GGA-PBE gives AgCd₂FeTe₄ (Cm, No. 8) (+3% (001) biaxial strain) an electronic DOS in a window of about ±0.2 eV centered on the Fermi energy of 0.569 states/eV per atom, a spin polarization P close to the Fermi level of -30.61 %, a max. atomic spin moment m_s of 3.266 Bohr magnetons, a strain energy E_s of 7.563 meV/atom and an average in-plane normal stress (+ tensile, − compressive) of 1.272 GPa.
MACE-MPA-0 (machine-learned potential) predicts that Ni₃InBi (P6̄m2, No. 187) (remark: without LO-TO splitting) has a highest Γ-point phonon frequency of 217 1/cm.
GGA-PBEsol gives Ba₂BiNbO₆ (P4/mmm, No. 123) (external pressure of 7.5 GPa) a volume of 14.8 Å^3/atom.
LAK gives YNiAl (P6̄2m, No. 189) an electronic DOS in a window of about ±0.2 eV centered on the Fermi energy of 0.717 states/eV per atom.